Computed values

crystal; space group; system; functional; remark; result
LaPd₂Te₂; Pnma, no. 62; -; r2SCAN+rVV10; -; "modulus of elasticity in shear 23 GPa; elastic modulus 63 GPa"
Hf₂Ti₃Ge₃(101̄2) surface; P6₃/mcm, no. 193; -; r2SCAN; -; work function φ 4.05 eV
CdGa4P4S; R3m; wavelength: 589; HSE06; -; "index of refraction at λ = 589 nm (HSE06) 3.01; HSE06 birefringence at 589 nm 0.001"
ZnGa₃ON₃(11̄0) surface; P1, no. 1; -; r2SCAN+rVV10; -; surface energy per unit area 1.64 J m-2
CaNbO₄; P1̄, no. 2; -; r2SCAN; -; enthalpy of formation -2.88 eV/atom
tsumoite (bismuth monotelluride); -; -; r2SCAN+rVV10; -; "modulus of elasticity in shear 19 GPa; elastic modulus 48 GPa"
Zr₃PbC(100) surface; Pnma, no. 62; -; r2SCAN; -; surface energy per unit area 1.70 J m-2
Li₂PbSiO₄(101) surface; I4̄2m, no. 121; -; r2SCAN; -; "adsorption energy of H₂O at a cation site -1.18 eV; adsorption energy of NH₃ at a cation site -0.86 eV; relative energy of adsorption ΔEad(H₂O) − ΔEad(NH₃) at a surface metal or metalloid ion -0.32 eV"
Ga₇Al₈BiSb₁₆; P1, no. 1; -; HSEsol; -; enthalpy of formation -0.19 eV/atom
PtTl₂; I4/mcm, no. 140; -; r2SCAN+rVV10; -; bulk modulus B0 84 GPa
SnSe2; P21/c; -; r2SCAN+rVV10; -; "modulus of elasticity in shear 7 GPa; elastic modulus 17 GPa"
HfZr₂Se₆; P3̄m1, no. 164; -; DD-r2SCANH with spin-orbit coupling; -; excess of the smallest direct bandgap over the fundamental bandgap at the DD-r2SCANH level 0.69 eV
AgAl₅Te₈; P4̄2m, no. 111; -; r2SCAN; -; ion-clamped dielectric constant (r²SCAN) 7.33
U₂Ru₁₂Si₇; P6̄, no. 174; -; r2SCAN; -; "theoretical density 10.18 g/cm3; decomposition energy ΔEd (compound minus competing phases) 15 meV/atom; cohesive energy per atom 6.24 eV/atom; DOS at EF 0.79 per eV per atom"
Pb₇MnZr₈O₂₄; Pm, no. 6; -; PBEsol; the magnetic order is undecided; total magnetic moment per atom 0.12 μB per atom
MgZn2-type ScFe₂; -; -; r2SCAN; -; "theoretical density 5.93 g/cm3; decomposition energy ΔEd (compound minus competing phases) 18 meV/atom; cohesive energy per atom 4.60 eV/atom; DOS at EF 0.69 per eV per atom"
CdIn₄As₄Se; R3m, no. 160; neutral Va(Se) defect, selenium chemical potential at its upper limit; r2SCAN; -; E_form 2.85 eV
Ti₃WC₄; R3̄m, no. 166; -; PBEsol; -; calculated energy band gap 0.00 eV
α-NaFeO2-type SrHfN₂(101̄4) surface; R3̄m, no. 166; -; r2SCAN+rVV10; -; surface energy per unit area 1.03 J m-2
Fe₅Pt₆Al; Cmmm, no. 65; -; r2SCAN; -; total magnetic moment per atom 1.48 μB per atom
Ca₁₂Fe₄GaAl₃Zr₈Si₄O₄₈; C2, no. 5; -; r2SCAN+U; -; "modulus of elasticity in shear 69 GPa; elastic modulus 177 GPa"
HfMoSb₄; Cm, no. 8; -; r2SCAN; -; cell volume per atom 23.1 Å^3/atom
hafnium tungstate; C2/c, no. 15; -; HSE06; -; min[E_CB2(k) − E_CB1(k)] for k near the CBM (HSE06, up to 5 eV) 0.19 eV
diiron nickel tetraoxide; P4₁22, no. 91; neutral Va(Ni) defect, nickel chemical potential at its upper limit; r2SCAN+U; -; E_form 4.40 eV
Nb2S; C2/m; -; r2SCAN; -; enthalpy of formation -0.78 eV/atom
TiAu₃; Pmmn, no. 59; -; r2SCAN; -; bulk modulus B0 160 GPa
LaAs₂P₃; P2₁/m, no. 11; -; r2SCAN+rVV10; -; enthalpy of formation -0.66 eV/atom
Ca₅CePd₆; Cmmm, no. 65; -; r2SCAN; -; cell volume per atom 21.9 Å^3/atom
Cu2MgTe2; P-3m1; no spin; r2SCAN+rVV10; -; cell volume per atom 21.5 Å^3/atom
Cs₃SnTe₃; C2/c, no. 15; -; the study of doping limits (r2SCAN+rVV10, against HSE06's band edges); -; n-type Fermi-level pinning position below the conduction band edge -0.274 eV
SrSi7As10; P1; -; a fit to the RPA's screening (on r2SCAN's bands); -; range-separation parameter μ 1.21 Å⁻¹
LiAg₃Au₃(171) surface; Cmmm, no. 65; -; r2SCAN; -; surface energy per unit area 0.88 J m-2